- Ti$_3$Pt$_2$NiSi$_3$ (titanium platinum nickel silicide) in P3m1, uniaxial strain ε = +1% along [11-20]: LAK (remark: doubtful) electron band mass 2.24 m_e
- Mg4CsPAs2 in P4/mmm: HSE06 (remark: doubtful) electron band mass 0.35 m_e
- Mg$_3$BN$_3$ in P4/mmm: MS1 electron band mass 0.29 m_e
- Ba$_3$As$_2$S$_8$ in P-3m1, +1.5% (0001) biaxial strain, out-of-plane dimension fixed: BLYP electron band mass 0.43 m_e
- ordered Mg$_{0.25}$Hg$_{0.25}$Zn$_{0.5}$S in I-42m: GLLB-SC electron band mass 0.22 m_e
- beta-quartz SiO$_2$, +1.6% [0001] uniaxial strain, lateral dimensions fixed: r²SCAN electron band mass 0.52 m_e [experiment: SiO2 (amorphous): electron mass 0.5 m_e (film, tunnelling effective mass, thermally grown thin oxide, Fowler-Nordheim tunnelling)]
- C12H24N2S2 in P-1: HISS electron band mass 2.96 m_e
- CaCu$_2$GeTe$_4$ in I-42m: r²SCAN electron band mass 0.52 m_e
- Ge$_2$N$_2$O in Imm2: r²SCAN+rVV10 electron band mass 0.32 m_e
- Li4OBr2 in I4/mmm, +2% biaxial strain in the (110) plane: GGA-PBEsol electron band mass 0.41 m_e
- Mg$_2$Ga$_2$O$_5$ (magnesium gallium oxide) in P6$_3$/mmc, in the unit cell of Mg$_2$In$_2$O$_5$: r²SCAN electron band mass 0.24 m_e
- C$_2$H$_6$Hg$_2$O$_6$Te$_2$ in C2/c, P = 6 GPa: HSE06+D3 electron band mass 0.66 m_e
- β-SnS: mBJ electron band mass 0.27 m_e [experiment: SnS (Pnma): electron mass 0.45 m_e (density-of-states, approximate)]
- ordered Al$_{0.5}$Ga$_{0.5}$Te in Cm: rVV10 (remark: doubtful) electron band mass 0.25 m_e
- Bi$_3$SbV$_4$O$_{16}$ in P2, (100) in-plane biaxial strain of -1.6%: GGA-PBEsol (remark: doubtful) electron band mass 1.38 m_e
- ordered In$_{0.75}$Ga$_{0.25}$Te, nanosheet, uniaxial strain ε$_{xx}$ = -0.75%, x ∥ shortest lattice vector: LDA electron band mass 0.15 m_e
- kiddcreekite (WSnCu$_6$S$_8$): GGA-PBEsol electron band mass 0.14 m_e
- cubic CaSiO$_3$ perovskite in Pm-3m, uniaxial strain ε = -1.5% along [001]: GGA-PBEsol electron band mass 0.39 m_e
- C6H2Br2N2O in P212121: SOGGA11 electron band mass 5.64 m_e
- Sn$_2$SiSSe$_5$ in P3m1: mBEEF electron band mass 0.54 m_e
- C$_2$Cl$_4$N$_3$P in Cmcm: r²SCAN+rVV10 electron band mass 4.15 m_e
- KCdPS4 in I-4: LDA electron band mass 0.55 m_e
- Rb2SrCdSb2 in P-4m2: r²SCAN electron band mass 0.13 m_e
- LiTaO$_3$ (lithium tantalum oxide) in Pnma, P = 3 GPa: GGA-PBEsol electron band mass 1.03 m_e